Computed values

hexagonal Hf3Ta2Ge3 (P6_3/mcm) / r²SCAN / ⟨V_Bader⟩(Hf): 16.4 Å^3 / ⟨V_Bader⟩(Ta): 16.0 Å^3 / ⟨V_Bader⟩(Ge): 20.9 Å^3
Nb4V3Mo4 (C2/m) / r²SCAN / ⟨V_Bader⟩(Nb): 16.0 Å^3 / ⟨V_Bader⟩(V): 12.1 Å^3 / ⟨V_Bader⟩(Mo): 18.4 Å^3
orthorhombic TlTi2F7 (Cmmm) / r2SCAN+U / ⟨V_Bader⟩(Tl): 27.8 Å^3 / ⟨V_Bader⟩(Ti): 7.9 Å^3 / ⟨V_Bader⟩(F): 13.5 Å^3
rhombohedral Na2TlBiBr6 (R3) / r2SCAN+rVV10 / ⟨V_Bader⟩(Na): 9.6 Å^3 / ⟨V_Bader⟩(Tl): 33.0 Å^3 / ⟨V_Bader⟩(Bi): 22.5 Å^3 / ⟨V_Bader⟩(Br): 41.5 Å^3